{"compound": "amorphous form of Ga2O3", "system": "Ga atom (bonded to 4 O at 1.79 to 1.88 Å), defect-free, melt-quenched sample 5", "method": "r²SCAN with semicore states", "remark": "such values missed their lab check; a learned potential made the glass; the sign means little, as η is near 1", "quadrupole coupling C_Q of ⁷¹Ga [MHz]": -23.2}
{"compound": "Ir in place of one Al atom 2.2 Å below the Al/Ir-terminated IrAl(110) surface", "method": "rev-vdW-DF2", "height of Ir above the clean surface's top atoms [Å]": -2.18, "displacement of Ir from the lattice site [Å]": 0.07, "distance from Ir to the nearest Ir [Å]": 2.57, "distance from Ir to the nearest Al [Å]": 2.95, "Bader charge of Ir [e]": -0.23, "largest displacement of a host atom [Å]": 0.13}
{"compound": "rutile SnO2", "space_group": "P42/mnm", "system": "Sb on Sn's site next to a vacancy of O, in its lowest form at each charge", "method": "hybrid DFT (HSE06)", "remark": "the pair may not be bound; its two charges lie on unlike sites or axes; not checked against measurements", "transition level above the valence band top at a hydrostatic volume change of -1.5% (+3/+1) [eV]": 1.632, "transition level above the valence band top at a hydrostatic volume change of +1.5% (+3/+1) [eV]": 1.631, "transition level above the valence band top at -2% biaxial strain in the (001) plane (+3/+1) [eV]": 1.692, "transition level above the valence band top at +2% biaxial strain in the (001) plane (+3/+1) [eV]": 1.584, "transition level above the valence band top at -1% strain under uniaxial stress along [100] (+3/+1) [eV]": 1.642, "transition level above the valence band top at +1% strain under uniaxial stress along [100] (+3/+1) [eV]": 1.629}
{"compound": "interstitial O near the interface of amorphous HfO2 on amorphous InGaZnO4", "system": "0.7 Å into the amorphous InGaZnO4 from interface 1, bonded to 1 In + 1 O at charge +1, bonded to 1 Ga + 1 In + 1 Zn at charge -2", "method": "hybrid DFT (HSE06)", "remark": "one site in one model; one charge is only metastable; the glass itself may hold the carrier; the defect moves or rebonds away from this site; its depth differs with its charge; this method missed its lab check", "transition level above valence band of amorphous InGaZnO4 (0/-1) [eV]": 2.81, "transition level below conduction band of amorphous InGaZnO4 (0/-1) [eV]": -0.18, "transition level above valence band of amorphous HfO2 (0/-1) [eV]": 2.54, "transition level below conduction band of amorphous HfO2 (0/-1) [eV]": 3.01}
{"compound": "wurtzite AlN", "space_group": "P63mc", "system": "silicon substituting for nitrogen, net charge: +1, number of unpaired electrons: 2", "method": "DFT (r2SCAN)", "on-site force constant of Si (softest direction) [eV/Å²]": 12.1, "on-site force constant of Si (intermediate direction) [eV/Å²]": 12.9, "on-site force constant of Si (stiffest direction) [eV/Å²]": 17.6}
{"compound": "chlorine-covered germanium (110) surface", "system": "neutral As atom on Ge's site, periodic surface cell, 1.36 nm²", "method": "RPBE//r²SCAN+rVV10", "remark": "r2SCAN+rVV10 missed its lab check; includes the strain of a crowded layer; its electronic state is in doubt", "segregation energy from the sixth atomic layer to the third atomic layer (negative if favourable) [eV]": -0.19}
{"compound": "extra Ag atom in organosilicate glass (SiCOH) with one methyl group to each Si", "system": "charge state q = 0, lowest-energy site per supercell, averaged over supercells", "method": "DFT (r2SCAN)", "remark": "this method missed its lab check; the glass is a bond-switching model", "distance from Ag to its nearest atom [Å]": 2.59}
{"compound": "reaction H2O* + I* → HI* + OH* on Mo/Si-terminated tetragonal MoSi2(110)", "method": "rev-vdW-DF2", "remark": "not checked against measurements", "reaction energy (each species adsorbed separately) [eV]": 0.81}
{"compound": "single H substituting for one O in amorphous In–Sn oxide of composition In:Sn = 9:1", "system": "q = -1, d(H–In) = 1.90 Å, 2.01 Å, d_min(H···O) = 2.57 Å", "method": "DFT (r2SCAN)", "remark": "a learned potential made the glass; this method's wavenumbers just missed their lab check", "highest harmonic wavenumber of H [cm-1]": 1283, "Bader charge of H [e]": -0.46}
{"compound": "amorphous 3:1:2 indium-gallium-zinc oxide", "system": "O atom (bonded to 3 In and 1 Zn; 3.06 Å from the defect) at interstitial H (charge -1; as H on metal; nearest metals Zn at 1.7 Å, In at 1.8 Å, In at 2.8 Å, In at 2.8 Å and Ga at 3.4 Å)", "method": "DFT (r2SCAN)", "remark": "not checked against measurements; a learned potential made the glass; usually not the lowest form at this charge; without the cell's charged background, about 0.2 eV higher per unit of positive charge; with the core hole its sign may differ", "initial-state O 1s binding-energy shift (relative to its element's mean in the defect-free film) [eV]": -0.22, "initial-state O 1s binding-energy shift (relative to the same atom without the defect) [eV]": -0.03}
{"compound": "monoclinic ZrO2", "system": "technetium substituting for zirconium, charge +2, spin 1/2, about C1 symmetry, nucleus: O with 1 Tc at 1.81 Å and 2 Zr at 2.27 to 2.28 Å, 1.81 Å from the atom with the most spin", "method": "r²SCAN on HSE06 geometries", "remark": "in a test radical the isotropic part was over 25% off the all-electron value", "isotropic ¹⁷O hyperfine coupling a [MHz]": -2.59, "axial ¹⁷O hyperfine coupling b (A∥ = a + 2b) [MHz]": -12.4}
{"compound": "low-density amorphous structure of InGaZnO4 at 5.24 grams per cubic centimetre", "system": "O atom (bonded to 2 In and 1 Ga; 3.83 Å from the defect) at interstitial H (charge +1; as a hydroxyl; nearest metals Zn at 2.4 Å, Zn at 2.4 Å, Zn at 2.7 Å, In at 2.8 Å and Ga at 2.9 Å)", "method": "LAK on r²SCAN geometries", "remark": "such values missed their lab check; a learned potential made the glass; includes a lasting rearrangement of the glass", "quadrupole coupling C_Q of ¹⁷O [MHz]": 3.97}
{"compound": "outward diffusion of F at the W(100) surface", "system": "1.2 F atoms/nm², from its most stable site up to 2.15 Å deep to that on the surface", "method": "BEEF-vdW + harmonic transition-state theory on rescaled rev-vdW-DF2 geometries and vibrations", "remark": "not checked against measurements", "log10 of the rate constant in s⁻¹ (200 °C)": 8.2, "log10 of the rate constant in s⁻¹ (300 °C)": 8.8, "log10 of the rate constant in s⁻¹ (400 °C)": 9.3}
{"compound": "4H-SiC", "space_group": "P63mc", "system": "B on Si's site next to Mg on Si's site, on the quasi-cubic site of Si and the quasi-cubic site of Si, net spin 2 μB at charge +1 and 3 μB at charge 0", "method": "DD-r²SCAN", "remark": "the spin is unsure; a lower electronic state was found; such values missed their lab check", "relaxation energy (charge +1, from the geometry of charge 0) [eV]": 0.43, "Huang Rhys factor (charge +1, from the geometry of charge 0)": 9.5, "effective phonon energy (charge +1, along the +1/0 configuration coordinate) [meV]": 39, "relaxation energy (charge 0, from the geometry of charge +1) [eV]": 0.77, "Huang Rhys factor (charge 0, from the geometry of charge +1)": 13, "effective phonon energy (charge 0, along the +1/0 configuration coordinate) [meV]": 56}
{"compound": "TiO2 in the rutile structure with Ti partially replaced by Mg and Sb (1 and 2, respectively, in 16 formula units)", "system": "lowest-energy configuration in the search, zero-stress geometry, symmetry Cm, a ≤ b along the parent rutile axes", "method": "r²SCAN+rVV10", "remark": "this method missed its lab check; the rutile cell can't hold a distortion that may lower it; functionals disagree on whether it's polar; the cell is polar, so this may be a frozen ferroelectric's response; its symmetry isn't settled; undoped rutile TiO2 comes out much too soft", "soft-mode frequency along a [cm-1]": -11, "soft-mode frequency along b [cm-1]": -11, "soft-mode frequency along c [cm-1]": 37, "soft-mode share of the ionic permittivity along a": 0.92, "soft-mode share of the ionic permittivity along b": 0.92, "soft-mode share of the ionic permittivity along c": 0.46}
{"compound": "reaction 1/3 AlH3(N(CH3)3)(g) + 1/3 [CuI]3(g) → Cu(s) + 1/3 AlI3(g) + 1/3 N(CH3)3(g) + 1/2 H2(g)", "method": "CCSD(T) with measured sublimation enthalpies", "reaction enthalpy at 298 K [eV]": -0.42}
{"compound": "HfC", "space_group": "Fm-3m", "system": "Li migration by the vacancy mechanism, on Hf's site, paired with a vacancy of Hf", "method": "DFT (r2SCAN)", "remark": "this method missed its lab check", "activation energy of diffusion at a fixed vacancy concentration [eV]": 2.35}
{"compound": "clean monoclinic HfO2(001) surface", "system": "O atom (bonded to 2 O) of intact adsorbed O3, surface concentration Γ = 0.95 nm⁻²", "method": "r²SCAN ΔSCF on r²SCAN+rVV10 geometries", "remark": "its lab check passed, but had no case like this; the surface is metastable, as it has a lower form; at best metastable, as a reacted form is lower; a bond of the surface opens; less sure, as electrons probably drifted into a level that the hole pulls down", "core-level O 1s binding energy (from the vacuum level of the adsorbate-free surface, calibrated to one measured line) [eV]": 540.56, "core-level O 1s binding-energy shift (relative to the substrate's own line) [eV]": 4.51, "final-state (screening) part of the O 1s shift (relative to the substrate's own line) [eV]": 0.35}
{"compound": "In2O3(111) (bixbyite, fluorinated, bridging F at 3.4 nm⁻²)", "system": "surface In atom (bonded to 5 O, and to O of the adsorbate; 1.5 Å below the adsorbate-free surface's top heavy atom) beside reacted acetylacetone (enol) (split into C5H7O2 (on In) and H (on O)), surface concentration Γ = 0.56 nm⁻²", "method": "PBEsol ΔSCF on r²SCAN+rVV10 geometries", "remark": "its lab check passed, but had no case like this; other products may be lower", "core-level In 3d5/2 binding-energy shift (relative to the substrate's own line) [eV]": 0.56}
{"compound": "amorphous Na2Si2O5 network", "system": "reaction Na-O + NH3 → Na-NH2 + H-O of one molecule with one Na-O bond, for cleavage of one typical Na–O bond of length 2.33 Å, Na center bound to 5 O, departing O bound to 1 Si and 3 Na, angles at O of 94°, 101° and 113° to the bond", "method": "rev-vdW-DF2 on r²SCAN+rVV10 geometries", "remark": "the same calculation in r2SCAN+rVV10 missed its lab check on reaction energies; a learned potential made the glass; other bonds change too; the search is unsure in glasses with a metal; the attacked bond doesn't fully break", "reaction energy (from the free gas and the empty glass, negative if favourable) [eV]": 1.89}
{"compound": "amorphous In-Ga oxide (In:Ga = 1:2)", "system": "O atom (bonded to 1 In and 2 Ga; 2.99 Å from the defect) at an O vacancy holding one H (charge -1; as H on metal; the missing O was bonded to 1 In and 2 Ga; nearest metals Ga at 1.7 Å, Ga at 1.9 Å, In at 2.2 Å, In at 3.2 Å and Ga at 3.5 Å)", "method": "LAK on r²SCAN geometries", "remark": "such values missed their lab check; a learned potential made the glass; the structure isn't a minimum in HSE06; metals trap two of the electrons, and in HSE06 such forms are almost never as stable as charge +1", "quadrupole coupling C_Q of ¹⁷O [MHz]": -4.47}
{"compound": "Zr at the symmetric [1-100] tilt grain boundary with (11-23) boundary plane in hcp Ru", "system": "Γ = 1/0.83 atoms/nm²", "method": "RPBE", "remark": "the same calculation in r2SCAN missed its lab check", "segregation energy from a substitutional site in bulk Ru (negative if bound) (most stable site) [eV]": -1.49}
{"compound": "polar Pca2₁ Hf0.5Zr0.5O2 with cation-site fractions of 3.12% Mg and 3.12% W", "system": "σ = 0, Hf15Zr15MgWO64 SQS (one configuration), homogeneous P reversal through Pbcm, O anions traversing the metal planes", "method": "DFT-PBEsol", "remark": "not checked against measurements", "switching barrier [meV per formula unit]": 149.5, "energy of the reversed state relative to the start, with the dopants left in place [meV per formula unit]": 0.1, "spontaneous polarization (half the charge switched along c) [μC/cm²]": 68.3}
{"compound": "clean Rh(111) surface", "system": "Cl atom (bonded to 3 Rh of the surface; one of 2 alike) of the adsorbed product of the step WCl4* → WCl3* + Cl* (earlier: WCl5 dissociates at its bond to Cl), surface concentration Γ = 1.01 nm⁻²", "method": "r²SCAN ΔSCF on r²SCAN+rVV10 geometries", "remark": "its lab check passed, but had no case like this; the product may have lower forms", "core-level Cl 2p3/2 binding energy (from the Fermi level, calibrated to one measured line) [eV]": 198.53}
{"compound": "C2H6 adsorbed on Si(100)-(2×1), with one NH2 and one H on each dimer, and every NH2 on the same side of the row", "system": "coverage 0.85 per nm², intact", "method": "HSE06-D3//r²SCAN+rVV10", "remark": "not checked against measurements", "adsorption energy (negative if bound) [eV]": -0.25}
{"compound": "ScAl7N8", "space_group": "Cm", "system": "Pd on Sc's site, an ordered alloy", "method": "DFT (r2SCAN)", "remark": "the spin is unsure", "unpaired electrons (charge -3)": 0.0, "local moment on the Pd atom (charge +2, in its PAW sphere) [μB]": 0.37, "local moment on the Pd atom (charge +1, in its PAW sphere) [μB]": 0.80, "local moment on the Pd atom (charge 0, in its PAW sphere) [μB]": 1.33, "local moment on the Pd atom (charge -1, in its PAW sphere) [μB]": 1.05, "local moment on the Pd atom (charge -2, in its PAW sphere) [μB]": 0.57}
{"compound": "h-BN", "system": "hydrogen interstitial next to a nitrogen-on-boron antisite, at the measured lattice, charge -2, spin 1/2, about C1 symmetry, nucleus: N with 3 B at 1.43 to 1.47 Å, 3.06 Å from the atom with the most spin", "method": "PBEsol on HSE06 geometries", "isotropic ¹⁴N hyperfine coupling a [MHz]": 5.20, "axial ¹⁴N hyperfine coupling b (A∥ = a + 2b) [MHz]": 0.92, "net spin on the atom (in its Voronoi cell) [electrons]": 0.013}
{"compound": "a shorted capacitor of wurtzite Al0.67Sc0.33N (0001) between Pt(111) electrodes", "system": "8 cation planes thick, ordered alloy with zigzag chains of the rarer cation, fcc Pt strained to fit the film, abrupt single-domain model, with Al in place of the metal of the electrode's first plane at its top interface, polarized toward the top interface", "method": "r²SCAN+rVV10", "remark": "not checked against measurements; an electrode reconstructed", "out-of-plane electric field in the film (negative if it opposes the polarization) [MV/cm]": -2.2}
{"compound": "unsupported 8-cation-layer Hf0.5Zr0.5O2 (110) slab cleaved from the monoclinic P21/c phase", "system": "Hf/Zr alternating plane by plane, after adsorption of 1 HCl per side per 38 Å² cell", "method": "r²SCAN+rVV10", "remark": "not checked against measurements; sensitive to the arrangement of H; the k-mesh can miss a band edge", "ionisation energy (face with the higher vacuum level) [eV]": 8.02, "ionisation energy (face with the lower vacuum level) [eV]": 7.90, "electron affinity (face with the higher vacuum level) [eV]": 3.78, "electron affinity (face with the lower vacuum level) [eV]": 3.65, "calculated band gap (counting any surface states) [eV]": 4.2}
{"compound": "amorphous In-Ga-Zn oxide (In:Ga:Zn = 4:2:3)", "system": "O atom (bonded to 3 In and 1 Zn; 2.55 Å from the defect) at an O vacancy holding one H (charge -1; as H on metal; the missing O was bonded to 3 In and 1 Zn; nearest metals In at 2.0 Å, In at 2.0 Å, Zn at 2.3 Å, In at 2.7 Å and Zn at 3.2 Å)", "method": "DFT (r2SCAN)", "remark": "such values missed their lab check; a learned potential made the glass; it may ionize in a larger cell; metals trap two of the electrons, and in HSE06 such forms are almost never as stable as charge +1", "quadrupole coupling C_Q of ¹⁷O [MHz]": 2.52, "field-gradient asymmetry η": 0.43}
{"compound": "V_O + H near the Al2O3/GaN(0001) interface", "system": "2.7 Å into amorphous Al2O3 from interface 1 (Ga face, (0001), of GaN)", "method": "hybrid DFT (HSE06)", "remark": "one site in one model; the carrier is trapped on other atoms nearby; not checked against measurements", "binding energy (positive if bound) relative to a free H atom (charge +1 before and after) [eV]": 3.04}
{"compound": "hydroxylated α-Al2O3(0001) (15.3 bridging OH/nm²)", "system": "C atom (in a molecule with no bond to the surface; bonded to 3 H and C) of intact adsorbed BuOH, surface concentration Γ = 0.73 nm⁻²", "method": "r²SCAN ΔSCF on r²SCAN+rVV10 geometries", "core-level C 1s binding energy (from the vacuum level of the adsorbate-free surface, calibrated to one measured line) [eV]": 289.69}